Crystal, Space group, Case, Functional, Remark, Result
Sc2S3, Fddd, "P on S's site, site 32h at 0.12 0.37 0.21", r²SCAN with HSE06 band edges, further charges may be stable, no. of unpaired electrons for defect charge +3 0.00; no. of unpaired electrons for defect charge 0 1; no. of unpaired electrons for defect charge -1 0.00
Na3Cd2AsO6, C2/m, In on Cd's site, r²SCAN with HSE06 band edges, further charges may be stable, no. of unpaired electrons for defect charge +1 0.00; no. of unpaired electrons for defect charge 0 1
enargite-type copper thiophosphate, -, "Cd on the Cu site (Cd_{Cu}), site 2a: 0 0.15 0", r²SCAN with HSE06 band edges, -, no. of unpaired electrons for defect charge +1 0.00; no. of unpaired electrons for defect charge 0 1
barium molybdate, P2₁/m, Co on the Mo site (Co_{Mo}), r²SCAN with HSE06 band edges, -, no. of unpaired electrons for defect charge +1 2; no. of unpaired electrons for defect charge -2 5; no. of unpaired electrons for defect charge -3 4; no. of unpaired electrons for defect charge -4 3
AsIn₂P, P-4m2, As antisite on the In site (As_{In}), r²SCAN+rVV10 with HSE06 band edges, further charges may be stable, no. of unpaired electrons for defect charge +2 0.00; no. of unpaired electrons for defect charge +1 1; no. of unpaired electrons for defect charge 0 0.00
Bi2WO4(TeO3)2, C2/c, Te on W's site, r²SCAN+rVV10 with HSE06 band edges, -, no. of unpaired electrons for defect charge +1 1; no. of unpaired electrons for defect charge 0 0.00; no. of unpaired electrons for defect charge -2 0.00
Rb2ZnH4, Pnma, In on Zn's site, r²SCAN with HSE06 band edges, -, no. of unpaired electrons for defect charge +1 0.00; no. of unpaired electrons for defect charge 0 1; no. of unpaired electrons for defect charge -1 0.00
As₄Mg₂SiSn, I-4, "Sn antisite on the Mg site (Sn_{Mg}), site 2a: 0 0 0", r²SCAN+rVV10 with HSE06 band edges, -, no. of unpaired electrons for defect charge +2 0.00; no. of unpaired electrons for defect charge +1 1; no. of unpaired electrons for defect charge 0 0.00; no. of unpaired electrons for defect charge -2 0.00
O₁₀Sc₂Se₃, P2₁/c, "C on the O site (C_{O}), Wyckoff 4e, x = 0.27, y = 0.72, z = 0.88", r²SCAN with HSE06 band edges, -, no. of unpaired electrons for defect charge -1 1; no. of unpaired electrons for defect charge -2 0.00
Al2Ge2O7, C2/c, interstitial Al, r²SCAN with HSE06 band edges, -, no. of unpaired electrons for defect charge +3 0.00; no. of unpaired electrons for defect charge +2 1; no. of unpaired electrons for defect charge +1 0.00
Zn3In2Se6, R3, "Sn on In's site, site 3a at 0 0 0.5", r²SCAN+rVV10 with HSE06 band edges, further charges may be stable, no. of unpaired electrons for defect charge +1 0.00; no. of unpaired electrons for defect charge 0 1
PZT 80/20, Cm, "Bi on the Pb site (Bi_{Pb}), site 2a: -0.0 0 0.41", r²SCAN with HSE06 band edges, -, no. of unpaired electrons for defect charge +1 0.00; no. of unpaired electrons for defect charge 0 1; no. of unpaired electrons for defect charge -3 0.00
CaSn(BO3)2, R-3, B vacancy, r²SCAN with HSE06 band edges, further charges may be stable, no. of unpaired electrons for defect charge +3 0.00; no. of unpaired electrons for defect charge +2 1; no. of unpaired electrons for defect charge +1 0.00; no. of unpaired electrons for defect charge -2 1; no. of unpaired electrons for defect charge -3 0.00
In₂SSe₂, I4₁md, Se antisite on the In site (Se_{In}), r²SCAN+rVV10 with HSE06 band edges, further charges may be stable, no. of unpaired electrons for defect charge +1 0.00; no. of unpaired electrons for defect charge 0 1; no. of unpaired electrons for defect charge -1 0.00; no. of unpaired electrons for defect charge -3 0.00
Ba3W2O9, R-3c, K on Ba's site, r²SCAN with HSE06 band edges, -, no. of unpaired electrons for defect charge +1 0.00; no. of unpaired electrons for defect charge 0 1; no. of unpaired electrons for defect charge -1 0.00
monoclinic lanthanum dititanate, -, O interstitial (Oᵢ), r²SCAN with HSE06 band edges, -, no. of unpaired electrons for defect charge +3 1; no. of unpaired electrons for defect charge +2 0.00; no. of unpaired electrons for defect charge 0 0.00; no. of unpaired electrons for defect charge -2 0.00